1. amorphous SiO2 with 4.1 OH per nm², band of the Hf-N stretch of N bonded to two C and Hf (mixed with the rock of CH3 bonded to N; symmetric N-C stretch of CH3 bonded to N; one mode per cell) at the reacting site before the step O-H* + (O)2Hf(C5H5)(NMe2)* → (O)3Hf(C5H5)* + HNMe2 (earlier: HfCp(NMe2)3 binds at O-H and loses NMe2 as HNMe2, then the grafted group loses NMe2 as HNMe2 to another O-H), 1.5 nm² cell: rev-vdW-DF2 (remark: one small patch, and a learned potential made the glass) avg. bond length (stretching bonds) 2.015 Å